Within HISS, interstitial O near the a-Al2O3/a-InGa3Zn2O8 interface (site in a-InGa3Zn2O8 at 1.6 Å from interface no. 2, bound to 1 O in the +2 state and to 2 Ga plus 1 Zn in the -2 state) (remark: one site in one model; shallow levels aren't counted; includes a wider rearrangement of the stack) is found to have a stable charge with the Fermi level at the VBM of amorphous InGa3Zn2O8 of 2 e and a stable charge with the Fermi level at the CBM of amorphous InGa3Zn2O8 of -2 e.